Computed values

Q: What does r2SCAN on HSE06 geometries give for a defect pair of a N substitutional on O and a N substitutional on O in ordered Hf0.5Zr0.5O2 (Pc) (polar orthorhombic phase, Hf and Zr in alternate (001) planes, charge +3, spin 1/2, on the O site with 2 Hf and 1 Zr at a mean 2.11 Å and the O site with 2 Hf and 2 Zr at a mean 2.19 Å, about C1 symmetry, nucleus: O with 2 Zr at 2.14 to 2.31 Å and 2 Hf at 2.19 Å, 4.39 Å from the atom with the most spin) (remark: in a test radical the isotropic part was over 25% off the all-electron value)?
A: The isotropic ¹⁷O hyperfine coupling a is -3.44 MHz and the axial ¹⁷O hyperfine coupling b (A∥ = a + 2b) is -1.34 MHz.

Task: estimate the PBEsol on HSE06 geometries result for a defect pair of an Al substitutional on Hf and a Ti substitutional on Hf in polar orthorhombic hafnia (Pca21) (charge 0, spin 1/2, about C1 symmetry, nucleus: O with 1 Ti at 1.84 Å and 2 Hf at 2.23 to 2.37 Å, 2.76 Å from the atom with the most spin) (remark: a lower, rearranged state exists; the electron may be partly the host's own).
Answer: isotropic ¹⁷O hyperfine coupling a -4.88 MHz, axial ¹⁷O hyperfine coupling b (A∥ = a + 2b) -7.57 MHz, quadrupole coupling eQVzz/h of ¹⁷O 1.69 MHz and net spin on the atom (in its Voronoi cell) 0.048 electrons

Q: What does HSE06 give for a Tc substitutional on Al in corundum (aluminum oxide) (charge +2, spin 1, about C1 symmetry, nucleus: O with 1 Tc at 1.85 Å and 3 Al at 1.90 to 2.12 Å, 1.85 Å from the atom with the most spin)?
A: The isotropic ¹⁷O hyperfine coupling a is -0.20 MHz, the axial ¹⁷O hyperfine coupling b (A∥ = a + 2b) is -7.11 MHz, the quadrupole coupling eQVzz/h of ¹⁷O is -2.61 MHz, the field-gradient asymmetry η is 0.48, the net spin on the atom (in its Voronoi cell) is 0.058 electrons and the net p spin on the atom (in its PAW sphere) is 0.025 electrons.

Q: What does HSE06 give for a defect pair of a Ga substitutional on Zr and a Si substitutional on Zr in monoclinic zirconium dioxide (charge 0, spin 1/2, about C1 symmetry, nucleus: O with 1 Si at 1.64 Å, 1 Ga at 2.04 Å and 1 Zr at 2.19 Å, 4.25 Å from the atom with the most spin) (remark: a lower, rearranged state exists)?
A: The isotropic ¹⁷O hyperfine coupling a is -3.52 MHz, the axial ¹⁷O hyperfine coupling b (A∥ = a + 2b) is -3.76 MHz, the quadrupole coupling eQVzz/h of ¹⁷O is 3.22 MHz, the field-gradient asymmetry η is 0.62, the net spin on the atom (in its Voronoi cell) is 0.020 electrons and the net s spin on the atom (in its PAW sphere) is 0.001 electrons.

Q: What does r2SCAN on HSE06 geometries give for Al on Ga's site next to Mg on Ga's site in beta-Ga2O3 (C2/m) (charge 0, spin 1/2, on the Ga site with 6 O at a mean 2.00 Å and the Ga site with 6 O at a mean 2.00 Å, about C1 symmetry, nucleus: O with 3 Ga at 1.84 to 1.96 Å, 3.05 Å from the atom with the most spin) (remark: in a test radical the isotropic part was over 25% off the all-electron value)?
A: The isotropic ¹⁷O hyperfine coupling a is -6.06 MHz and the axial ¹⁷O hyperfine coupling b (A∥ = a + 2b) is -6.28 MHz.

Task: estimate the r2SCAN on HSE06 geometries result for Zr on Y's site next to a vacancy of O in cubic Y2O3 (Ia-3) (charge 0, spin 1/2, on the Y site with 6 O at a mean 2.28 Å, about C1 symmetry, nucleus: O with 4 Y at 2.26 to 2.31 Å, 5.73 Å from the atom with the most spin) (remark: in a test radical the isotropic part was over 25% off the all-electron value).
Answer: isotropic ¹⁷O hyperfine coupling a -9.63 MHz and axial ¹⁷O hyperfine coupling b (A∥ = a + 2b) -1.90 MHz

Task: estimate the r2SCAN on HSE06 geometries result for Si on Hf's site next to a vacancy of O in HfSiO4 (I41/amd) (charge +1, spin 1/2, about Cs symmetry, nucleus: O with 1 Si at 1.59 Å and 1 Hf at 2.00 Å, 3.51 Å from the atom with the most spin, mean of 2 alike) (remark: this charge is never the stable one; in a test radical the isotropic part was over 25% off the all-electron value).
Answer: isotropic ¹⁷O hyperfine coupling a -5.50 MHz and axial ¹⁷O hyperfine coupling b (A∥ = a + 2b) -1.81 MHz